Simulation summary

Rb$_{2}$K$_{2}$ZnP$_{2}$ (space group R-3m), +1.2% uniaxial deformation along [1-100]
functional: DFT (r2SCAN)
theoretical E$_{gap}$: 1.21 eV

MgCdZn$_{2}$O$_{4}$ (space group Pm)
functional: WC
electron band mass: 0.17 mₑ

Sr2FeMoO6 (space group P4/mmm), P4/mmm order with 33% unlike pairs
functional: DFT (PBEsol)
remark: doubtful
relative energy E$_{rel}$ (reference: Fm-3m ordering): 15.51 meV atom⁻¹

Sr$_{6}$LiMgIn$_{4}$ (space group C2/m), -1.5% uniaxial deformation along [100]
functional: DFT (LDA)
DOS within ~0.4 eV of E$_{F}$: 0.715 states/eV per atom